Calculated properties

1. K2SCl6 [Fm-3m]: DFT-PBEsol hole mass (harmonic mean over directions) 1.849 m_e, shear modulus (Hill average) 8.85 GPa, Young's modulus (Hill average) 22.47 GPa, elastic constant C11 24.91 GPa, elastic constant C12 11.88 GPa
2. ordered Cd0.5Zn0.5S0.25Se0.75 [P3m1]: DFT (LDA) hole mass (harmonic mean over directions) 0.250 m_e, shear modulus (Hill average) 21.73 GPa, Young's modulus (Hill average) 58.70 GPa, elastic constant C11 93.93 GPa, elastic constant C12 51.43 GPa
3. Li2LaInO4 [I-42m]: PBEsol+D3(BJ) (remark: doubtful) hole mass (harmonic mean over directions) 2.905 m_e
4. ordered Mg0.2Zn0.8Se [R3m]: SCAN+rVV10 hole mass (harmonic mean over directions) 0.333 m_e
5. BaCaPCl [R3m]: AM05 hole mass (harmonic mean over directions) 0.870 m_e
6. LaHfBiO6 [P312]: SCAN (remark: doubtful) hole mass (harmonic mean over directions) 3.478 m_e
7. SrPtO3 [Cmcm]: r2SCAN+D3(BJ)-ATM (remark: doubtful) hole mass (harmonic mean over directions) 1.901 m_e
8. ordered Zn0.75Hg0.25S0.5Se0.5 [R3m]: TASK hole mass (harmonic mean over directions) 0.409 m_e
9. LiGaSn2O6 [R3]: DFT-PBEsol hole mass (harmonic mean over directions) 1.825 m_e, shear modulus (Hill average) 82.67 GPa, Young's modulus (Hill average) 208.3 GPa, elastic constant C11 271.7 GPa, elastic constant C12 105.0 GPa
10. Ba5SSe4 [Immm]: DFT-r2SCAN hole mass (harmonic mean over directions) 0.553 m_e, shear modulus (Hill average) 23.45 GPa, Young's modulus (Hill average) 58.81 GPa, Poisson's ratio (Hill average) 0.254, longitudinal speed of sound in a polycrystal 3.858 km/s
11. Ga2B2P3Sb [R3m]: DFT-PBEsol hole mass (harmonic mean over directions) 0.236 m_e, shear modulus (Hill average) 68.47 GPa, Young's modulus (Hill average) 167.3 GPa, elastic constant C11 193.7 GPa, elastic constant C12 51.75 GPa
12. ordered Cd0.25Zn0.75Se0.5Te0.5 [Cm]: TM hole mass (harmonic mean over directions) 0.249 m_e
13. CaLiP [P63/mmc]: rev-vdW-DF2 hole mass (harmonic mean over directions) 0.264 m_e, shear modulus (Hill average) 44.43 GPa, Young's modulus (Hill average) 104.1 GPa, elastic constant C11 126.1 GPa, elastic constant C12 26.73 GPa
14. ordered Sr0.5Ca0.5I0.75Br1.25 [Cm]: HLE17 hole mass (harmonic mean over directions) 1.342 m_e
15. KRb3BeP2 [R3m]: DFT-PBEsol hole mass (harmonic mean over directions) 2.002 m_e, shear modulus (Hill average) 8.12 GPa, Young's modulus (Hill average) 21.05 GPa, highest zone-centre vibration of the computed cell 850.0 cm⁻¹, energy of mixing from Rb4BeP2 and K4BeP2 in the R-3m structure 5.505 meV/atom, Poisson's ratio (Hill average) 0.296
16. InBiV2O8 [I-4m2]: LDA+U hole mass (harmonic mean over directions) 1.258 m_e